Simulation summary

DFT (r2SCAN) predicts that Y2ZrIr3 in P6_3/mmc has a L* (CIELAB colour) of 78, a CIELAB a* of 1, a b* (CIELAB color) of 4 and a CIELAB chroma of 4.

DFT (r2SCAN) gives Au2ZnGa2 in P63/mmc a L* (CIELAB colour) of 85, a CIELAB a* of 2, a b* (CIELAB color) of -4 and a CIELAB chroma of 4.

DFT (r2SCAN) gives NiNb3S6 in P6_322 a L* (CIELAB colour) of 67, a CIELAB a* of -4, a b* (CIELAB color) of -5 and a CIELAB chroma of 7.

DFT (r2SCAN) predicts that Mg3Au4Ga7 in C2/m has a L* (CIELAB colour) of 89, a CIELAB a* of 0.00, a b* (CIELAB color) of 0.00 and a CIELAB chroma of 0.00.